According to ωB97X-D3(BJ), the product complex of the gas-phase protolysis TaH3Cp2 + PH3 → TaH3(PH2)Cp + CpH (spin multiplicity 1) has a relative entropy at 298 K and 1 bar (vs. separated reactants) of -125.7 J/(mol K) and a net charge of the first reactant fragment from Hirshfeld population analysis of 0.07 e.
According to ωB97X-D3(BJ), an intermediate of the gas-phase protolysis Pt(CH3)2(cod) + PH3 → Pt(CH3)(PH2)(cod) + CH4 (singlet, whose only reacting bonds are the old Pt-C and the new Pt-P; cod: 1,5-cyclooctadiene) has a relative entropy at 298 K and 1 bar (vs. separated reactants) of -168.2 J/(mol K), an internuclear distance R(Pt–H) of the additional bond between the two reactant fragments of 1.55 Å, a Mayer bond order (MBO) of the additional Pt–H bond linking the reactants of 0.84, an internuclear distance R(C–P) of the additional bond between the two reactant fragments of 4.48 Å, a Mayer bond order (MBO) of the additional C–P bond linking the reactants of 0.13 and a net charge of the first reactant fragment from Hirshfeld population analysis of 0.24 e.
According to ωB97X-D3(BJ), the reactant-side complex on the gas-phase abstraction pathway from AlH(CH3)2 + F to AlH(CH2)(CH3) + HF (doublet state) has a relative entropy at 298 K and 1 bar (vs. separated reactants) of -101.6 J/(mol K), an internuclear distance R(Al–F) of the additional bond between the two reactant fragments of 1.67 Å, a Mayer bond order (MBO) of the additional Al–F bond linking the reactants of 1.03, a net charge of the first reactant fragment from Hirshfeld population analysis of 0.32 e and a sum of atomic spin populations over the first reactant of 0.98.
According to ωB97X-D3(BJ), the entrance-channel complex of the gas-phase SiH2(OCH3)2 + AlH3 → SiH3OCH3 + AlH2(CH3O) exchange reaction (spin multiplicity 1) has a relative entropy at 298 K and 1 bar (vs. separated reactants) of -146.6 J/(mol K) and a net charge of the first reactant fragment from Hirshfeld population analysis of 0.28 e.